Simulation summary

Task: estimate the PBEsol ΔSCF on r²SCAN+rVV10 geometries result for a surface Al atom (bonded to 3 O, and to Cl of the adsorbate; 0.3 Å above the adsorbate-free surface's top heavy atom) beside intact adsorbed SiMe3Cl on bare α-Al2O3(0001) (coverage 0.73 per nm²) (remark: its lab check passed, but had no case like this; its calibration, in a metal, may not carry over; at best metastable, as a reacted form is lower).
Answer: core-level Al 2p3/2 binding energy (from the vacuum level of the adsorbate-free surface, calibrated to one measured line) 78.53 eV

Task: estimate the PBEsol ΔSCF on r²SCAN+rVV10 geometries result for a surface Al atom (bonded to 3 N, and to Cl of the adsorbate; 0.1 Å above the adsorbate-free surface's top heavy atom) beside reacted HCl (split into Cl (on Al) and H (on N)) on clean AlN(10-10) slab (coverage 1.08 × 10¹⁴ cm⁻²) (remark: its lab check passed, but had no case like this; its calibration, in a metal, may not carry over; other products may be lower).
Answer: core-level Al 2p3/2 binding energy (from the vacuum level of the adsorbate-free surface, calibrated to one measured line) 78.23 eV

Task: estimate the r²SCAN ΔSCF on r²SCAN+rVV10 geometries result for a surface Al atom (bonded to 6 Ni and 4 Al, and to C of the adsorbate; level with the adsorbate-free surface's top heavy atom) beside reacted CF (split into C (on Al and Ni) and F (on Al)) on clean NiAl(110) slab (coverage 1.08 × 10¹⁴ cm⁻²) (remark: its lab check passed, but had no case like this; its calibration, in a metal, may not carry over; other products may be lower).
Answer: core-level Al 2p3/2 binding energy (from the Fermi level, calibrated to one measured line) 72.59 eV

Q: What does PBEsol ΔSCF on r²SCAN+rVV10 geometries give for a surface Al atom (bonded to 6 Ru and 4 Al, and to Mg of the adsorbate; 0.1 Å below the adsorbate-free surface's top heavy atom) beside reacted MgCp2 (split into C5H5Mg (on Al and Ru) and C5H5 (on Ru)) on clean RuAl(110) slab (coverage 1.00 × 10¹⁴ cm⁻²) (remark: its lab check passed, but had no case like this; its calibration, in a metal, may not carry over; other products may be lower)?
A: The core-level Al 2p3/2 binding energy (from the Fermi level, calibrated to one measured line) is 71.77 eV.